When the aqueous cleavage of the Si-O bond of Si(CH3)2F-OSiH3 (a cluster model of a low-k organosilicate) by F⁻ (3 further explicit waters, etchant at 1 mol/L, associative path) is calculated with r2SCAN-D4/SMD//B3LYP-D4 (remark: this method missed its lab check), the Gibbs energy of the reactant complex relative to the separated reactants (25 °C) is 37.3 kJ/mol, the Gibbs energy of the first transition state relative to the separated reactants (Si-F forms, 25 °C) is 47.6 kJ/mol, the Gibbs energy of the intermediate relative to the separated reactants (adduct, 25 °C) is 36.9 kJ/mol, the Gibbs energy of the second transition state relative to the separated reactants (Si-O breaks, 25 °C) is 64.9 kJ/mol and the Gibbs energy of the product complex relative to the separated reactants (25 °C) is 47.1 kJ/mol.
We ran LC-ωPBE-D3(BJ)/SMD//B3LYP-D4 on breaking of the Si–O bond in the SiO₂ model compound Si(OH)₂F-OSi(OH)₃ by HF combined with H₃PO₄ under aqueous conditions (3 further explicit waters, etchant at 1 mol/L, its parts already together, associative path) (remark: this method missed its lab check) and found that its Gibbs energy of the reactant complex relative to the separated reactants (25 °C) is 22.2 kJ/mol, its Gibbs energy of the first transition state relative to the separated reactants (Si-F forms and H transfer, 25 °C) is 46.1 kJ/mol, its Gibbs energy of the first intermediate relative to the separated reactants (adduct, 25 °C) is 24.2 kJ/mol, its Gibbs energy of the second transition state relative to the separated reactants (H transfer, 25 °C) is 47.9 kJ/mol, its Gibbs energy of the second intermediate relative to the separated reactants (adduct, 25 °C) is 44.9 kJ/mol and its Gibbs energy of the product complex relative to the separated reactants (25 °C) is 16.7 kJ/mol.
We ran LC-ωPBE-D3(BJ)/SMD//B3LYP-D4 on the aqueous cleavage of the Ga-O bond of Ga(OH)2(H2O)-OGa(OH)2(H2O) (a cluster model of Ga2O3) by HF (3 further explicit waters, etchant at 1 mol/L, a path on which the metal first binds the new group) (remark: this method missed its lab check; includes the metal's uptake of water; the metal may hold too few waters; forms with a further bridge, which can be much lower, were left out) and found that its Gibbs energy of the reactant complex relative to the separated reactants (25 °C) is -7.3 kJ/mol, its Gibbs energy of the first transition state relative to the separated reactants (Ga-F forms, 25 °C) is 24.5 kJ/mol, its Gibbs energy of the intermediate relative to the separated reactants (with the bond whole and a new group other than water on the metal, 25 °C) is -22.3 kJ/mol, its Gibbs energy of the second transition state relative to the separated reactants (Ga-O breaks, 25 °C) is 12.9 kJ/mol and its Gibbs energy of the product complex relative to the separated reactants (25 °C) is -12.4 kJ/mol.
When the aqueous cleavage of the Ge-Si bond of Ge(OH)2F-SiH3 (a cluster model of SiGe) by OH⁻ (3 further explicit waters, etchant at 1 mol/L, associative path) is calculated with ωB97M-V/SMD//B3LYP-D4 (remark: this method missed its lab check), the Gibbs energy of the reactant complex relative to the separated reactants (25 °C) is 0.4 kJ/mol, the Gibbs energy of the first transition state relative to the separated reactants (Ge-O forms and H transfer, 25 °C) is 17.5 kJ/mol, the Gibbs energy of the intermediate relative to the separated reactants (adduct, 25 °C) is -29.0 kJ/mol, the Gibbs energy of the second transition state relative to the separated reactants (Ge-Si breaks and H transfer, 25 °C) is 88.4 kJ/mol and the Gibbs energy of the product complex relative to the separated reactants (25 °C) is -61.7 kJ/mol.
We ran r2SCAN-D4/SMD//B3LYP-D4 on the aqueous cleavage of the Ti-N bond of Ti(OH)3-NH2 (a cluster model of the oxidised surface of a nitride of Ti) by HF with H3O⁺ (3 further explicit waters, etchant at 1 mol/L, its parts already together, a path on which the metal first binds the new group) (remark: this method missed its lab check; includes the metal's uptake of water; the metal may hold too few waters) and found that its Gibbs energy of the reactant complex relative to the separated reactants (25 °C) is -48.5 kJ/mol, its Gibbs energy of the first transition state relative to the separated reactants (Ti-F forms and 2 H transfers, 25 °C) is -35.8 kJ/mol, its Gibbs energy of the intermediate relative to the separated reactants (with the bond whole and a new group other than water on the metal, 25 °C) is -82.1 kJ/mol, its Gibbs energy of the second transition state relative to the separated reactants (Ti-N breaks and H transfer, 25 °C) is -42.2 kJ/mol and its Gibbs energy of the product complex relative to the separated reactants (25 °C) is -82.1 kJ/mol.
When Ge-O bond breaking by HCl(aq) in GeO₂ modeled as a GeF₃-OGe(OH)₃ cluster (3 further explicit waters, etchant at 1 mol/L, its parts already together, associative path) is calculated with ωB97M-V/SMD//B3LYP-D4 (remark: this method missed its lab check), the Gibbs energy of the reactant complex relative to the separated reactants (25 °C) is 8.1 kJ/mol, the Gibbs energy of the first intermediate relative to the separated reactants (adduct, 25 °C) is -10.0 kJ/mol, the Gibbs energy of the second transition state relative to the separated reactants (Ge-Cl forms, 25 °C) is -3.7 kJ/mol, the Gibbs energy of the second intermediate relative to the separated reactants (adduct, 25 °C) is -36.8 kJ/mol, the Gibbs energy of the third intermediate relative to the separated reactants (adduct, 25 °C) is -43.8 kJ/mol and the Gibbs energy of the fourth transition state relative to the separated reactants (H transfer, 25 °C) is -27.5 kJ/mol.
We ran LC-ωPBE-D3(BJ)/SMD//B3LYP-D4 on the aqueous cleavage of the Si-O bond of Si(CH=CH2)(OH)2-OSiH3 (a cluster model of a low-k film or a silane's monolayer) by acid hydrolysis with H3O⁺ (3 further explicit waters, etchant at 1 mol/L, associative path) (remark: this method missed its lab check; probably too high, as the hydronium must stay beside the bond) and found that its Gibbs energy of the reactant complex relative to the separated reactants (25 °C) is 35.9 kJ/mol, its Gibbs energy of the first transition state relative to the separated reactants (Si-O forms and 2 H transfers, 25 °C) is 86.3 kJ/mol, its Gibbs energy of the intermediate relative to the separated reactants (adduct, 25 °C) is 83.6 kJ/mol and its Gibbs energy of the product complex relative to the separated reactants (25 °C) is 50.4 kJ/mol.
When the aqueous cleavage of the Si-C bond of SiF3-CH(SiH3)2 (a cluster model of SiC or SiCO) by F⁻ (3 further explicit waters, etchant at 1 mol/L, associative path) is calculated with PBE0-D3(BJ)/SMD//B3LYP-D4 (remark: this method missed its lab check), the Gibbs energy of the reactant complex relative to the separated reactants (25 °C) is 36.0 kJ/mol, the Gibbs energy of the first transition state relative to the separated reactants (Si-F forms and Si-O forms, 25 °C) is 90.5 kJ/mol, the Gibbs energy of the intermediate relative to the separated reactants (adduct, 25 °C) is 13.2 kJ/mol, the Gibbs energy of the second transition state relative to the separated reactants (Si-C breaks and H transfer, 25 °C) is 102.5 kJ/mol and the Gibbs energy of the product complex relative to the separated reactants (25 °C) is -84.8 kJ/mol.
We ran DLPNO-CCSD(T)/CBS//B3LYP-D4 plus ωB97M-V/SMD solvation on the aqueous cleavage of the Si-H bond of SiH(SiH3)2-H (a cluster model of silicon) by NH3 (3 further explicit waters, etchant at 1 mol/L, direct path with no adduct) (remark: this method missed its lab check) and found that its Gibbs energy of the reactant complex relative to the separated reactants (25 °C) is 31.3 kJ/mol, its Gibbs energy of the intermediate relative to the separated reactants (with the bond broken and a new group on the center, 25 °C) is 165.1 kJ/mol and its Gibbs energy of the product complex relative to the separated reactants (25 °C) is 19.1 kJ/mol.
We ran r2SCAN-D4/SMD//B3LYP-D4 on the aqueous cleavage of the Ge-Si bond of Ge(SiH3)(OH)2-SiH3 (a cluster model of SiGe) by HO2⁻ (keeping its O-O bond) (3 further explicit waters, etchant at 1 mol/L, associative path) (remark: this method missed its lab check) and found that its Gibbs energy of the reactant complex relative to the separated reactants (25 °C) is -2.3 kJ/mol, its Gibbs energy of the intermediate relative to the separated reactants (adduct, 25 °C) is 6.8 kJ/mol, its Gibbs energy of the second transition state relative to the separated reactants (Ge-Si breaks and H transfer, 25 °C) is 75.7 kJ/mol and its Gibbs energy of the product complex relative to the separated reactants (25 °C) is -17.6 kJ/mol.
We ran LC-ωPBE-D3(BJ)/SMD//B3LYP-D4 on Si-N bond breaking by H2O (H₃PO₄-assisted, aqueous, Si3N4 cluster model SiF₃-NHSiH₃) (3 further explicit waters, etchant at 1 mol/L, associative path) (remark: this method missed its lab check) and found that its Gibbs energy of the reactant complex relative to the separated reactants (25 °C) is 18.3 kJ/mol, its Gibbs energy of the first intermediate relative to the separated reactants (adduct, 25 °C) is 7.2 kJ/mol, its Gibbs energy of the second transition state relative to the separated reactants (2 H transfers, 25 °C) is 28.5 kJ/mol, its Gibbs energy of the second intermediate relative to the separated reactants (adduct, 25 °C) is -20.5 kJ/mol, its Gibbs energy of the third transition state relative to the separated reactants (Si-O forms, 25 °C) is 0.7 kJ/mol and its Gibbs energy of the third intermediate relative to the separated reactants (adduct, 25 °C) is -33.1 kJ/mol.
We ran LC-ωPBE-D3(BJ)/SMD//B3LYP-D4 on the aqueous cleavage of the Ge-Cl bond of Ge(OH)3-Cl by HF2⁻ (3 further explicit waters, etchant at 1 mol/L, associative path) (remark: this method missed its lab check) and found that its Gibbs energy of the reactant complex relative to the separated reactants (25 °C) is 11.4 kJ/mol, its Gibbs energy of the first transition state relative to the separated reactants (Ge-F forms and H transfer, 25 °C) is 26.7 kJ/mol, its Gibbs energy of the intermediate relative to the separated reactants (adduct, 25 °C) is -0.3 kJ/mol, its Gibbs energy of the second transition state relative to the separated reactants (Ge-Cl breaks, 25 °C) is 11.4 kJ/mol and its Gibbs energy of the product complex relative to the separated reactants (25 °C) is -11.5 kJ/mol.
When neutral aqueous hydrolysis of Si(GeH₃)₃–GeH₃ (a cluster mimicking SiGe) at the Si–Ge bond (3 further explicit waters, in pure water, direct path with no adduct) is calculated with ωB97M-V/SMD//B3LYP-D4 (remark: this method missed its lab check), the Gibbs energy of the reactant complex relative to the separated reactants (25 °C) is 20.0 kJ/mol, the Gibbs energy of the intermediate relative to the separated reactants (with the bond broken and a new group on the center, 25 °C) is 112.9 kJ/mol, the Gibbs energy of the second transition state relative to the separated reactants (2 H transfers, 25 °C) is 116.4 kJ/mol and the Gibbs energy of the product complex relative to the separated reactants (25 °C) is -13.0 kJ/mol.
When Si-Si oxidation in the SiH₂(OH)-SiH₂F silicon cluster model by H₂O₂(aq) (3 further explicit waters, etchant at 1 mol/L, multistep oxidation) is calculated with DLPNO-CCSD(T)/CBS//B3LYP-D4 plus ωB97M-V/SMD solvation (remark: this method missed its lab check), the Gibbs energy of the reactant complex relative to the separated reactants (25 °C) is 22.5 kJ/mol, the Gibbs energy of the intermediate relative to the separated reactants (with the bond whole, 25 °C) is 45.5 kJ/mol, the Gibbs energy of the second transition state relative to the separated reactants (Si-O forms, Si-Si breaks, O-O breaks and 2 H transfers, 25 °C) is 72.0 kJ/mol and the Gibbs energy of the product complex relative to the separated reactants (25 °C) is -561.2 kJ/mol.
When the scission of the Si-N bond of Si(NHSiH₃)₃-NH₂ (a Si3N4 model cluster) by HF₂⁻ in aqueous solution (3 further explicit waters, etchant at 1 mol/L, associative path) is calculated with PBE0-D3(BJ)/SMD//B3LYP-D4 (remark: this method missed its lab check), the Gibbs energy of the reactant complex relative to the separated reactants (25 °C) is 12.2 kJ/mol, the Gibbs energy of the first transition state relative to the separated reactants (Si-F forms, 25 °C) is 42.8 kJ/mol, the Gibbs energy of the intermediate relative to the separated reactants (adduct, 25 °C) is -23.4 kJ/mol, the Gibbs energy of the second transition state relative to the separated reactants (Si-N breaks, 25 °C) is 6.2 kJ/mol and the Gibbs energy of the product complex relative to the separated reactants (25 °C) is -39.3 kJ/mol.
We ran ωB97M-V/SMD//B3LYP-D4 on aqueous-phase Al–F scission of AlF₂(H₂O)₃-F by HF (3 further explicit waters, etchant at 1 mol/L, a path on which the metal first binds the new group) (remark: this method missed its lab check) and found that its Gibbs energy of the reactant complex relative to the separated reactants (25 °C) is -1.9 kJ/mol, its Gibbs energy of the first transition state relative to the separated reactants (Al-F forms and H transfer, 25 °C) is 23.9 kJ/mol, its Gibbs energy of the intermediate relative to the separated reactants (with the bond whole and a new group other than water on the metal, 25 °C) is -4.6 kJ/mol, its Gibbs energy of the second transition state relative to the separated reactants (Al-F breaks and H transfer, 25 °C) is 24.1 kJ/mol and its Gibbs energy of the product complex relative to the separated reactants (25 °C) is 8.6 kJ/mol.
We ran r2SCAN-D4/SMD//B3LYP-D4 on the aqueous oxidation of the Si-H bond of Si(SiH3)(NH2)(OH)-H (a cluster model of silicon with nitrogen) by peracetic acid (3 further explicit waters, etchant at 1 mol/L, multistep oxidation) (remark: this method missed its lab check) and found that its Gibbs energy of the reactant complex relative to the separated reactants (25 °C) is 17.3 kJ/mol, its Gibbs energy of the first transition state relative to the separated reactants (Si-O forms, 25 °C) is 28.2 kJ/mol, its Gibbs energy of the intermediate relative to the separated reactants (adduct, 25 °C) is -15.6 kJ/mol, its Gibbs energy of the second transition state relative to the separated reactants (H-O forms, Si-H breaks and O-O breaks, 25 °C) is -6.9 kJ/mol and its Gibbs energy of the product complex relative to the separated reactants (25 °C) is -454.4 kJ/mol.
We ran ωB97M-V/SMD//B3LYP-D4 on the scission of the Si-N bond of Si(NH₂)₂(OH)-NHSiH₃ (a Si3N4 model cluster) by H₂PO₄⁻ in aqueous solution (3 further explicit waters, etchant at 1 mol/L, associative path) (remark: this method missed its lab check) and found that its Gibbs energy of the reactant complex relative to the separated reactants (25 °C) is 9.1 kJ/mol, its Gibbs energy of the first transition state relative to the separated reactants (Si-O forms and H transfer, 25 °C) is 40.2 kJ/mol, its Gibbs energy of the first intermediate relative to the separated reactants (adduct, 25 °C) is -26.5 kJ/mol, its Gibbs energy of the second transition state relative to the separated reactants (H transfer, 25 °C) is 0.0 kJ/mol, its Gibbs energy of the second intermediate relative to the separated reactants (adduct, 25 °C) is -11.7 kJ/mol and its Gibbs energy of the product complex relative to the separated reactants (25 °C) is -24.0 kJ/mol.
We ran PBE0-D3(BJ)/SMD//B3LYP-D4 on the cleavage of the Si–N bond of the silicon nitride cluster model Si(OH)₃-NH₂ by H₂SO₄ in aqueous solution (3 further explicit waters, etchant at 1 mol/L, its parts already together, associative path) (remark: this method missed its lab check) and found that its Gibbs energy of the reactant complex relative to the separated reactants (25 °C) is -25.8 kJ/mol, its Gibbs energy of the intermediate relative to the separated reactants (adduct, 25 °C) is -37.0 kJ/mol, its Gibbs energy of the second transition state relative to the separated reactants (Si-N breaks and 2 H transfers, 25 °C) is -7.2 kJ/mol and its Gibbs energy of the product complex relative to the separated reactants (25 °C) is -82.1 kJ/mol.
We ran PBE0-D3(BJ)/SMD//B3LYP-D4 on the aqueous cleavage of the Ge-Te bond of GeH2(OH)-TeGeH3 (a cluster model of GeTe) by water (3 further explicit waters, in pure water, direct path with no adduct) (remark: this method missed its lab check) and found that its Gibbs energy of the reactant complex relative to the separated reactants (25 °C) is 8.5 kJ/mol, its Gibbs energy of the transition state relative to the separated reactants (Ge-O forms, Ge-Te breaks and H transfer, 25 °C) is 60.8 kJ/mol and its Gibbs energy of the product complex relative to the separated reactants (25 °C) is 47.3 kJ/mol.
We ran ωB97M-V/C-PCM//B3LYP-D4 on the aqueous oxidation of the Ge-Si bond of Ge(SiH3)2(OH)-SiH3 (a cluster model of SiGe) by H2O2 (3 further explicit waters, etchant at 1 mol/L, multistep oxidation) (remark: this method missed its lab check) and found that its Gibbs energy of the reactant complex relative to the separated reactants (25 °C) is 17.4 kJ/mol, its Gibbs energy of the first transition state relative to the separated reactants (Si-O forms and 2 H transfers, 25 °C) is 81.4 kJ/mol, its Gibbs energy of the first intermediate relative to the separated reactants (with the bond whole, 25 °C) is 49.6 kJ/mol, its Gibbs energy of the second transition state relative to the separated reactants (Ge-Si breaks, 25 °C) is 81.2 kJ/mol, its Gibbs energy of the second intermediate relative to the separated reactants (with the bond broken and nothing in its place, 25 °C) is 41.8 kJ/mol and its Gibbs energy of the third transition state relative to the separated reactants (Ge-O forms, O-O breaks and 2 H transfers, 25 °C) is 104.8 kJ/mol.
We ran LC-ωPBE-D3(BJ)/SMD//B3LYP-D4 on the aqueous oxidation of the Ge-Ge bond of GeH3-GeH3 (a cluster model of germanium) by H2O2 (3 further explicit waters, etchant at 1 mol/L, one-step oxidation) (remark: this method missed its lab check) and found that its Gibbs energy of the reactant complex relative to the separated reactants (25 °C) is 28.6 kJ/mol, its Gibbs energy of the transition state relative to the separated reactants (2 Ge-O bonds form, Ge-Ge breaks, O-O breaks and 4 H transfers, 25 °C) is 213.0 kJ/mol and its Gibbs energy of the product complex relative to the separated reactants (25 °C) is -328.1 kJ/mol.
When acid hydrolysis of the Si–N bond in the silicon nitride cluster model SiF₃-NH₂ by H₃O⁺ in aqueous solution (3 further explicit waters, etchant at 1 mol/L, associative path) is calculated with PBE0-D3(BJ)/SMD//B3LYP-D4 (remark: this method missed its lab check; probably too high, as the hydronium must stay beside the bond), the Gibbs energy of the reactant complex relative to the separated reactants (25 °C) is 35.9 kJ/mol, the Gibbs energy of the first transition state relative to the separated reactants (Si-O forms and H transfer, 25 °C) is 55.8 kJ/mol, the Gibbs energy of the first intermediate relative to the separated reactants (adduct, 25 °C) is 35.6 kJ/mol, the Gibbs energy of the second intermediate relative to the separated reactants (adduct, 25 °C) is -14.5 kJ/mol, the Gibbs energy of the third intermediate relative to the separated reactants (adduct, 25 °C) is -28.1 kJ/mol and the Gibbs energy of the fourth transition state relative to the separated reactants (Si-N breaks and 3 H transfers, 25 °C) is 20.8 kJ/mol.
When the aqueous cleavage of the Ge-Si bond of GeH-Si at a corner of a ten-atom cage cut from silicon and capped with H, as on a (111) face, with Si elsewhere (a cluster model of SiGe) by HF (3 further explicit waters, etchant at 1 mol/L, direct path with no adduct) is calculated with PBE0-D3(BJ)/SMD//B3LYP-D4 (remark: this method missed its lab check), the Gibbs energy of the reactant complex relative to the separated reactants (25 °C) is 27.0 kJ/mol, the Gibbs energy of the transition state relative to the separated reactants (Ge-F forms, Ge-Si breaks and H transfer, 25 °C) is 186.2 kJ/mol and the Gibbs energy of the product complex relative to the separated reactants (25 °C) is 60.1 kJ/mol.
We ran LC-ωPBE-D3(BJ)/SMD//B3LYP-D4 on Ge-H bond oxidation by aqueous HO₂⁻ (SiGe cluster model Ge(SiH₃)₂(OH)-H) (3 further explicit waters, etchant at 1 mol/L, multistep oxidation) (remark: this method missed its lab check) and found that its Gibbs energy of the reactant complex relative to the separated reactants (25 °C) is 22.5 kJ/mol, its Gibbs energy of the intermediate relative to the separated reactants (adduct, 25 °C) is 19.7 kJ/mol, its Gibbs energy of the second transition state relative to the separated reactants (H-O forms, Ge-H breaks and O-O breaks, 25 °C) is 142.4 kJ/mol and its Gibbs energy of the product complex relative to the separated reactants (25 °C) is -357.1 kJ/mol.
When the aqueous cleavage of the Si-O bond of Si(OH)2-O in the ring Si(OH)2O(SiH2O)4 (a cluster model of SiO2) by water (3 further explicit waters, in pure water, associative path) is calculated with ωB97M-V/C-PCM//B3LYP-D4 (remark: this method missed its lab check), the Gibbs energy of the reactant complex relative to the separated reactants (25 °C) is 8.7 kJ/mol, the Gibbs energy of the first transition state relative to the separated reactants (Si-O forms, 25 °C) is 55.1 kJ/mol, the Gibbs energy of the first intermediate relative to the separated reactants (adduct, 25 °C) is 52.6 kJ/mol, the Gibbs energy of the second intermediate relative to the separated reactants (adduct, 25 °C) is 90.3 kJ/mol, the Gibbs energy of the third intermediate relative to the separated reactants (adduct, 25 °C) is 77.1 kJ/mol and the Gibbs energy of the product complex relative to the separated reactants (25 °C) is 26.4 kJ/mol.
When the aqueous cleavage of the Si-O bond of Si(OSiH3)F2-OSiH3 (a cluster model of SiO2) by HF with H3O⁺ (3 further explicit waters, etchant at 1 mol/L, its parts already together, associative path) is calculated with DLPNO-CCSD(T)/CBS//B3LYP-D4 plus ωB97M-V/SMD solvation (remark: this method missed its lab check), the Gibbs energy of the reactant complex relative to the separated reactants (25 °C) is 40.9 kJ/mol, the Gibbs energy of the first transition state relative to the separated reactants (Si-F forms and H transfer, 25 °C) is 59.3 kJ/mol, the Gibbs energy of the first intermediate relative to the separated reactants (adduct, 25 °C) is 47.6 kJ/mol, the Gibbs energy of the second transition state relative to the separated reactants (H transfer, 25 °C) is 49.9 kJ/mol, the Gibbs energy of the second intermediate relative to the separated reactants (adduct, 25 °C) is 45.8 kJ/mol and the Gibbs energy of the third transition state relative to the separated reactants (Si-O breaks, 25 °C) is 46.9 kJ/mol.
We ran ωB97M-V/C-PCM//B3LYP-D4 on Si–H bond cleavage by H2O in the Si(GeH₃)₂(OH)–H cluster model of SiGe in aqueous solution (3 further explicit waters, in pure water, associative path) (remark: this method missed its lab check) and found that its Gibbs energy of the reactant complex relative to the separated reactants (25 °C) is 17.7 kJ/mol, its Gibbs energy of the intermediate relative to the separated reactants (adduct, 25 °C) is 96.1 kJ/mol, its Gibbs energy of the second transition state relative to the separated reactants (Si-H breaks and H transfer, 25 °C) is 108.9 kJ/mol and its Gibbs energy of the product complex relative to the separated reactants (25 °C) is -63.9 kJ/mol.
When neutral aqueous hydrolysis of GeH₂(OH)–SnH₃ (a cluster mimicking GeSn) at the Ge–Sn bond (3 further explicit waters, in pure water, direct path with no adduct) is calculated with r2SCAN-D4/SMD//B3LYP-D4 (remark: this method missed its lab check), the Gibbs energy of the reactant complex relative to the separated reactants (25 °C) is 12.6 kJ/mol, the Gibbs energy of the first transition state relative to the separated reactants (Ge-O forms and Ge-Sn breaks, 25 °C) is 108.8 kJ/mol, the Gibbs energy of the intermediate relative to the separated reactants (with the bond broken and a new group on the center, 25 °C) is 96.3 kJ/mol, the Gibbs energy of the second transition state relative to the separated reactants (H transfer, 25 °C) is 99.7 kJ/mol and the Gibbs energy of the product complex relative to the separated reactants (25 °C) is 26.1 kJ/mol.
When the Si(OSiH₃)₂(GeH₃)-GeH₃ + CH3C(O)OOH reaction in water (Si–Ge bond oxidation, cluster model of SiGe under native oxide) (3 further explicit waters, etchant at 1 mol/L, multistep oxidation) is calculated with PBE0-D3(BJ)/SMD//B3LYP-D4 (remark: this method missed its lab check), the Gibbs energy of the reactant complex relative to the separated reactants (25 °C) is 24.6 kJ/mol, the Gibbs energy of the intermediate relative to the separated reactants (adduct, 25 °C) is 64.0 kJ/mol, the Gibbs energy of the second transition state relative to the separated reactants (Ge-O forms, Si-Ge breaks, O-O breaks and 2 H transfers, 25 °C) is 73.2 kJ/mol and the Gibbs energy of the product complex relative to the separated reactants (25 °C) is -433.0 kJ/mol.
When Ga₂O₃ etching in water (cluster Ga(OH)₂(H₂O)-OGa(OH)₂(H₂O), Ga-O bond broken by 2 HF) (3 further explicit waters, etchant at 1 mol/L, its parts already together, a path on which the metal first binds the new group) is calculated with LC-ωPBE-D3(BJ)/SMD//B3LYP-D4 (remark: this method missed its lab check; includes the metal's uptake of water; the metal may hold too few waters; forms with a further bridge, which can be much lower, were left out), the Gibbs energy of the reactant complex relative to the separated reactants (25 °C) is -11.5 kJ/mol, the Gibbs energy of the first transition state relative to the separated reactants (Ga-F forms, 25 °C) is 5.2 kJ/mol, the Gibbs energy of the first intermediate relative to the separated reactants (with the bond whole and a new group other than water on the metal, 25 °C) is -30.8 kJ/mol, the Gibbs energy of the second transition state relative to the separated reactants (Ga-F forms, 25 °C) is 0.9 kJ/mol, the Gibbs energy of the second intermediate relative to the separated reactants (with the bond whole and a new group other than water on the metal, 25 °C) is -58.1 kJ/mol and the Gibbs energy of the third transition state relative to the separated reactants (Ga-O breaks, 25 °C) is -10.3 kJ/mol.
We ran ωB97M-V/SMD//B3LYP-D4 on Si–Si bond scission by OH⁻ in water for the silicon model cluster Si(OH)₃–SiH₂OH (3 further explicit waters, etchant at 1 mol/L, associative path) (remark: this method missed its lab check) and found that its Gibbs energy of the reactant complex relative to the separated reactants (25 °C) is -16.7 kJ/mol, its Gibbs energy of the first transition state relative to the separated reactants (Si-O forms, 25 °C) is 28.5 kJ/mol, its Gibbs energy of the first intermediate relative to the separated reactants (adduct, 25 °C) is 3.7 kJ/mol, its Gibbs energy of the second transition state relative to the separated reactants (Si-Si breaks, 25 °C) is 22.7 kJ/mol, its Gibbs energy of the second intermediate relative to the separated reactants (with the bond broken and a new group on the center, 25 °C) is -16.9 kJ/mol and its Gibbs energy of the third transition state relative to the separated reactants (H transfer, 25 °C) is -16.7 kJ/mol.